Computed values

## Mg2TiIr3 (Cmmm)
r2SCAN results
nearest-neighbour Ti–Ir distance: 2.62 Å
nearest-neighbour Mg–Ir distance: 2.66 Å

## Y2HfPt9 (P4/mmm)
r2SCAN results
interband imaginary permittivity ε″ at 3 eV: 24
interband imaginary permittivity ε″ at 5 eV: 11

## Zn2(O2)F4 (C2/m)
r2SCAN+rVV10 shifted to the HSE06 gap results
zero-frequency electronic refractive index: 1.47
electronic dielectric constant: 2.17
refractive index at 589 nm: 1.48
birefringence Δn at long wavelengths: 0.063
birefringence at 589 nm: 0.065
νd: 64

## CaB3O4(OH)3·H2O (P2_1/c)
r2SCAN shifted to the HSE06 gap results
zero-frequency electronic refractive index: 1.59
electronic dielectric constant: 2.52
refractive index at 589 nm: 1.60
birefringence Δn at long wavelengths: 0.035
birefringence at 589 nm: 0.036
νd: 88
measured: refractive index 1.592 (colemanite, at 589 nm), size of the birefringence 0.028 (colemanite, single crystal, at 589 nm, natural mineral, gamma minus alpha)

## CsNpV2O8 (C2/m)
r2SCAN+U results
nearest-neighbour V–O distance: 1.61 Å
nearest-neighbour Np–O distance: 2.04 Å
nearest-neighbour Cs–O distance: 3.22 Å

## Li4MnV3O8 (C2/m)
HSE06 results
computed VBM–CBM gap: 2.2 eV

## Ba2AgGeSi2 (Fmmm)
r2SCAN results
reflectance dip wavelength: 460 nm
reflectivity at the bottom of the spectral dip: 39 %

## SrAcCuO4 (Cmcm)
r2SCAN results
net magnetic moment μ: 0.0 μ_B/atom

## Rb2KTlF4 (P2/m)
r2SCAN results
electron DOS effective mass: 0.73 m_0
conduction-band effective DOS at 300 K: 1.6e+19 per cm³
ΔE to next CB: 0.91 eV
effective mass of holes: 3.4 m_0
mh* (DOS): 4.9 m_0
valence band effective density of states Nv at 300 K: 2.7e+20 per cm³

## C4H5O4NS (P-1)
r2SCAN+rVV10 results
electron DOS effective mass: 7.0 m_0
conduction-band effective DOS at 300 K: 4.7e+20 per cm³
ΔE to next CB: 0.12 eV
effective mass of holes: 6.2 m_0
mh* (DOS): 7.7 m_0
valence band effective density of states Nv at 300 K: 5.4e+20 per cm³

## C26H18I2N2Pd (P-1)
r2SCAN+rVV10 results
energy separation ΔE to the next valence band: 0.02 eV

## Hf3Co2Rh (Cmmm)
r2SCAN results
maximum ρλ over the transport axes: 20.6 ×10⁻¹⁶ Ω m²
transport spin polarization Pt: 33 %

## NaCeCl4 (P-1)
r2SCAN+U results
hull distance: 26 meV per atom
ρ: 3.10 g/cm³

## CsAsP2Se7 (C2)
r2SCAN+rVV10 results
average atomic basin volume of cesium from Bader analysis: 38.8 Å^3
average atomic basin volume of arsenic from Bader analysis: 17.4 Å^3
average atomic basin volume of phosphorus from Bader analysis: 15.0 Å^3
average atomic basin volume of selenium from Bader analysis: 33.4 Å^3

## TlAg2AsS4 (I222)
r2SCAN results
electron effective mass m*: 1.10 m_0

## HfMnAl (Imma)
r2SCAN results
relative change in magnetic moment per unit volumetric strain, (dM/M)/(dV/V): 1.16
bulk modulus: 108 GPa